Calculated properties

We ran DFT-r2SCAN on Na2PtCuSn2 (P21/m) and found that its mean atomic volume is 21 Å^3/atom. We ran DFT-r2SCAN on La12AlGe8Si3 (Amm2) and found that its theoretical density is 6.06 g/cm^3, its energy above the convex hull of competing phases is 42 meV atom⁻¹, its crystal binding energy relative to isolated atoms is 4.86 eV per atom and its N(E_F) is 0.47 per eV per atom. When the (101) surface of Y2ZnSe4 (Pnma) is calculated with r2SCAN+rVV10, the surface energy is 0.7 J m-2. We ran r2SCAN+rVV10 on SnH6C2P2O6 (P31c) and found that its sliding energy barrier is 0.94 meV/Å^2 and its barrier height for layer gliding (at the higher-barrier gap where there are two) is 0.94 meV/Å^2.